DFT results

Formula & Space group & Case & Theory & Remark & Result \\
\hline
2H-MoS2 & P6_3/mmc, No. 194 & titanium substitutional on molybdenum paired with an oxygen substitutional on sulfur (TiMo–OS), 2H polytype, lattice fixed to experiment, defect charge 0, point group Cs & GGA-PBEsol & - & bond length r(O–Ti) in the defect centre 1.993 angstrom \\
hydroxylated (001) face of anatase-phase TiO2 bearing 4.7 terminal OH groups per square nanometer & - & surface O atom (bonded to Ti, and to Si of the adsorbate; accepting an H bond from O; 0.1 Å above the adsorbate-free surface's top heavy atom) beside the adsorbed product of the step O-H* + SiCl4 → O-SiCl3* + HCl, 0.78 nm⁻² coverage & r²SCAN+rVV10 & the real surface's full reconstruction is left out; the product may have lower forms & bond length d(O-Ti) 1.89 angstrom; O(surface)-Si(adsorbate) bond distance 1.61 angstrom; d(H···A) of the H-bond accepted from O 1.69 angstrom \\